MS1 gives Se_As in Sr2SbSnAs in P-1, #2 (1 in every 6 substituted) (remark: doubtful: it includes the strain energy of another functional's geometry) an energy of substitution of -1.02 eV.
MS-B86bl gives Ga2TaTi3C2 in P3m1, #156 a mean density of states in a window of roughly ±0.2 eV centred on E_F of 0.365 states/eV per atom.
r²SCAN+D3(BJ)-ATM+SOC gives Y_Pt in MoPt2-type Pt2W (1 in every 18 substituted) (remark: doubtful: it includes the strain energy of another functional's geometry) an energy of substitution of 1.75 eV.
HSE06 hybrid DFT gives SnSi5C2Ge4 in P1, #1 a mean density of states in a window of roughly ±0.4 eV centred on E_F of 0.137 states/eV per atom.
HISS+SOC predicts that the (001) surface of Na4UO5 in I4/m (6.9 Å film) has a calculated E_g^dir of 4.067 eV.
DFT-LDA predicts that the CrCoP2 (010) surface in P21/m, #11 (film 9.2 angstroms in thickness) (remark: doubtful) has a workfunction of 4.80 eV.
rSCAN predicts that Al4As3P in Pm-3m (remark: doubtful) has a mean density of states in a window of roughly ±0.4 eV centred on E_F of 0.346 states/eV per atom.
DFT (PBEsol) gives Sc10FeRu in P-1 an incompressibility of 67 GPa.